Computed values

Within PBEsol on HSE06 geometries, an Al_Zr-Cl_O pair in monoclinic ZrO2 (P21/c) (charge -1, spin 1/2, on the O site with 3 Zr at a mean 2.09 Å, about C1 symmetry, nucleus: Zr with 7 O at 2.05 to 2.30 Å, 3.29 Å from the atom with the most spin) (remark: not checked against measurements) is found to have a ⁹¹Zr quadrupole coupling constant C_Q of -21.0 MHz.

A Mn_Hf center in ordered Hf0.5Zr0.5O2 (Pc) (polar orthorhombic phase, Hf and Zr in alternate (001) planes, charge +1, spin 2, about C1 symmetry, nucleus: Zr with 7 O at 2.02 to 2.33 Å, 3.28 Å from the atom with the most spin) was studied in r2SCAN on HSE06 geometries (remark: not checked against measurements; a state with opposed spins is lower; the ground state is unsure; the sign means little, as η is near 1), where its ⁹¹Zr quadrupole coupling constant C_Q equals 25.9 MHz.